Computed values

- Ti2Co3Ga2 (R-3m): DFT (r2SCAN) mean-field estimate of the ordering temperature 151 K, Curie–Weiss θ -18 K, energy span of the magnon dispersion 287 meV, fastest spin-wave speed 66 km/s, minimum spin-wave velocity 53 km/s
- Ga2 Mn1 O4 (C2/m, No. 12): DFT (r2SCAN) mean-field estimate of the ordering temperature 149 K, Curie–Weiss θ -192 K, energy span of the magnon dispersion 16 meV, fastest spin-wave speed 7.6 km/s; vs experiment: Ga2 Mn1 O4 (spinel, Fd-3m): Curie-Weiss temperature -128 K (tetrahedral-site term of two-term Curie-Weiss fit)
- Cu1 Mn1 O6 Rh1 (C2/c, No. 15): DFT (r2SCAN) mean-field estimate of the ordering temperature 260 K
- Au1 La2 Sn2 (C2/m, No. 12): DFT (r2SCAN) mean-field estimate of the ordering temperature 268 K, Curie–Weiss θ 266 K
- Pd5 Sc4 Ti1 (P4/mmm, No. 123): DFT (r2SCAN) mean-field estimate of the ordering temperature 54 K, Curie–Weiss θ 54 K, energy span of the magnon dispersion 47 meV
- Co1 Ni2 Zn4 (I4/mmm, No. 139): DFT (r2SCAN) (remark: The state that began with all its spins parallel has lost its moments, and lies 22 meV per spin above this order in r2SCAN, which is far less than parallel spins do in the model. So its spins don't follow the model, and none of these values can be relied on) mean-field estimate of the ordering temperature 204 K, Curie–Weiss θ -275 K, energy span of the magnon dispersion 217 meV, fastest spin-wave speed 150 km/s
- O7 Tc1 Y3 (C2221, No. 20): DFT (r2SCAN) mean-field estimate of the ordering temperature 94 K, Curie–Weiss θ -78 K, energy span of the magnon dispersion 28 meV, fastest spin-wave speed 14 km/s
- Te9 V2 (C2/c, No. 15): DFT (r2SCAN) mean-field estimate of the ordering temperature 380 K, energy span of the magnon dispersion 115 meV
- C6H6Cl2FeN2S2 (C2/c, No. 15): r²SCAN+rVV10 mean-field estimate of the ordering temperature 35 K, Curie–Weiss θ -48 K, energy span of the magnon dispersion 3.8 meV, fastest spin-wave speed 1.9 km/s
- Co3 Hf2 Sc2 (R-3m, No. 166): DFT (r2SCAN) mean-field estimate of the ordering temperature 327 K, Curie–Weiss θ 141 K, energy span of the magnon dispersion 407 meV, fastest spin-wave speed 67 km/s, minimum spin-wave velocity 21 km/s
- Ca2 O4 V1 (Pbam, No. 55): r²SCAN+U mean-field estimate of the ordering temperature 49 K, Curie–Weiss θ 49 K